Calculated properties

Calculations on a BeW4B4(001) slab in C2/m with r2SCAN yield a work function of 4.49 eV. With r²SCAN+rVV10, we obtain for the (11-20) surface of CaAl3 in P63/mmc a work function of 3.73 eV. With r2SCAN, we obtain for a CuNi2Si(111) slab in P4/mmm (spin polarization neglected) a work function of 4.55 eV. With PBEsol, we obtain for the (111) surface of CaPt2Sn3 in Pn-3m a work function of 3.53 eV. With r2SCAN, we obtain for a RhRu3(0001) slab in P-3m1 a work function of 5.04 eV. Calculations on an ordered W2Ge0.5Si2.5(001) slab in Pmma with r2SCAN yield a work function of 4.39 eV. With r2SCAN, we obtain for a Pt2W(010) slab in Cmcm a work function of 5.24 eV. Calculations on an OsNbSi(101) slab in Pnma with r2SCAN yield a work function of 4.36 eV.